Simulation summary

At the DD-PBE0 on HSE06 geometries level, the boron–gold complex (B(Si)–Au(Si)) in Si-I (charge 0, spin 1, about C1 symmetry, nucleus: Si with 4 Si at 2.35 to 2.39 Å, 3.6 Å from the atom with the most spin, mean of 2 alike) (remark: the ground state is unsure; the isotropic part lacks core polarization) shows an isotropic hyperfine constant a(²⁹Si) of -19.4 MHz and a b(²⁹Si) (A∥ = a + 2b) of -3.20 MHz.
According to PBEsol on HSE06 geometries, silicon-site iron in 4H-SiC (P63mc) (4H polytype, charge 0, spin 2, on the hexagonal site of Si, about Cs symmetry, nucleus: Si with 4 C at 1.88 to 1.90 Å, 3.07 Å from the atom with the most spin, mean of 2 alike) (remark: the isotropic part lacks core polarization) has an isotropic hyperfine constant a(²⁹Si) of -7.71 MHz and a b(²⁹Si) (A∥ = a + 2b) of -0.66 MHz.
According to DFT-HSE06, Al on Si's site next to F on O's site in alpha-quartz SiO2 (P3221) (charge +1, spin 1/2, about C1 symmetry, nucleus: Si with 4 O at 1.59 to 1.65 Å, 1.65 Å from the atom with the most spin) (remark: HSE06, which gave the structure, may spread the hole too far; the isotropic part lacks core polarization) has an isotropic hyperfine constant a(²⁹Si) of 21.0 MHz and a b(²⁹Si) (A∥ = a + 2b) of -0.48 MHz.
According to DFT-HSE06, N on Si's site in beta-Si3N4 (P63/m) (charge 0, spin 1/2, about C1 symmetry, nucleus: Si with 4 N at 1.72 to 1.79 Å, 2.76 Å from the atom with the most spin) (remark: the isotropic part lacks core polarization) has an isotropic hyperfine constant a(²⁹Si) of -4.40 MHz and a b(²⁹Si) (A∥ = a + 2b) of -1.51 MHz.